Calculated properties

| crystal | symmetry | functional | result |
|---|---|---|---|
| Sc₂Se₃ | Pnma | HSE06 | lowest ω_opt(Γ) (< 0 if imaginary) 59.85 cm-1 |
| TaRuIrRh | Pmmm | HISS+SOC | electronic DOS in a window of about ±0.2 eV centered on the Fermi energy 0.386 states/eV per atom; average vF 6.928 10⁵ m/s |
| KLaSi2O6 | Fm-3m | HSE06 | calculated VBM–CBM gap 4.84 eV |
| Cs₂RuBrCl₅ | I4mm | r2SCAN | total magnetic moment per atom 0.22 μB per atom |